ordered Ga0.25Al0.75P0.75Sb0.25 (P3m1, trigonal) by r2SCAN meta-GGA => length of lattice vector a 3.975 Å, c lattice constant 13.16 Å
CuAuO2 (I4122), Sn substituting for Au, 1 in 8 by r2SCAN meta-GGA => length of lattice vector a 4.400 Å, c lattice constant 10.62 Å, avg. dopant–NN distance (4 neighbors) 2.151 Å, volume change per atom 0.537 %
beta′-MoO3 (P21/c), Ge substituting for Mo (site 2 of 2), 1 in 8 by r2SCAN meta-GGA => length of lattice vector a 7.249 Å, unit-cell parameter b 7.572 Å, c lattice constant 10.48 Å, avg. dopant–NN distance (4 neighbors) 1.857 Å, volume change per atom -1.820 %
B27-TiB, Pb at the Ti position (PbTi), 25% Pb by r2SCAN meta-GGA => length of lattice vector a 6.535 Å, unit-cell parameter b 3.107 Å, c lattice constant 4.795 Å, avg. dopant–NN distance (7 neighbors) 2.718 Å, volume change per atom 12.90 %
PdNiCuIn2 (P3m1, trigonal), Ag at the Pd position (AgPd) (next to 4 Cu, 4 In and 3 Ni), 16.7% Ag by r2SCAN meta-GGA => length of lattice vector a 4.324 Å, c lattice constant 10.63 Å, avg. dopant–NN distance (11 neighbors) 2.808 Å, volume change per atom 0.726 %
Cd2GeSe4 (I-4, tetragonal), S at the Se position (SSe), 1 in 20 by HSE06 hybrid DFT => length of lattice vector a 5.741 Å, c lattice constant 11.58 Å, avg. dopant–NN distance (3 neighbors) 2.464 Å, volume change per atom -0.561 %
alpha-BiSeO3Cl, Sb at the Se position (SbSe), 1 in 4 by HSE06 hybrid DFT => length of lattice vector a 6.581 Å, unit-cell parameter b 8.059 Å, c lattice constant 8.803 Å, avg. dopant–NN distance (3 neighbors) 1.914 Å, volume change per atom -0.325 %
TaMoS2Se2, N at the S position (NS) (next to 2 Mo and 1 Ta) in a sheet, 1 in 12 by r2SCAN meta-GGA => length of lattice vector a 3.333 Å, unit-cell parameter b 5.761 Å, z_max − z_min of the atomic positions 3.430 Å, avg. dopant–NN distance (3 neighbors) 2.004 Å, relative change in area per atom -0.843 %
LaPd2Au (Pmma, orthorhombic) by r2SCAN meta-GGA => length of lattice vector a 5.412 Å, unit-cell parameter b 4.362 Å, c lattice constant 6.978 Å
CaIrAl4Si2 (P4/mmm, tetragonal), Sr at the Ca position (SrCa), 1 in 4 by r2SCAN meta-GGA => length of lattice vector a 4.160 Å, c lattice constant 8.360 Å, avg. dopant–NN distance (16 neighbors) 3.337 Å, volume change per atom 0.736 %
Co2AlSi2 (P-3m1, trigonal), Mo at the Co position (MoCo), 8.33% Mo by r2SCAN meta-GGA => length of lattice vector a 3.928 Å, c lattice constant 4.641 Å, avg. dopant–NN distance (11 neighbors) 2.577 Å, volume change per atom 3.077 %
Ti2WCu4Al (P2_1/m, monoclinic) by r2SCAN meta-GGA => length of lattice vector a 5.875 Å, unit-cell parameter b 3.311 Å, c lattice constant 11.37 Å, crystal density 8.416 g/cm³, average nearest-neighbor distance ⟨dNN⟩ 2.559 Å, cell angle beta (conventional cell) 90.05 degrees
Na2ZnSn2S6 (Fdd2, orthorhombic), In at the Sn position (InSn), 1 in 8 by r2SCAN meta-GGA => length of lattice vector a 13.11 Å, unit-cell parameter b 23.74 Å, c lattice constant 7.302 Å, avg. dopant–NN distance (4 neighbors) 2.473 Å, volume change per atom 0.263 %
NbWMo2Te8 (Pm), Se substituting for Te (site 7 of 8), 1 in 32 by r2SCAN+D3(BJ) => length of lattice vector a 6.402 Å, unit-cell parameter b 3.516 Å, c lattice constant 13.60 Å, avg. dopant–NN distance (3 neighbors) 2.660 Å, volume change per atom -0.505 %
Na3AlF6 (P2_1/c, monoclinic), Ga at the Al position (GaAl), 1 in 4 by r2SCAN meta-GGA => length of lattice vector a 5.370 Å, unit-cell parameter b 5.610 Å, c lattice constant 9.391 Å, avg. dopant–NN distance (6 neighbors) 1.892 Å, volume change per atom 1.165 %
Pb4SnS5 (C2/m, monoclinic) by r2SCAN meta-GGA => length of lattice vector a 13.95 Å, unit-cell parameter b 4.206 Å, c lattice constant 10.31 Å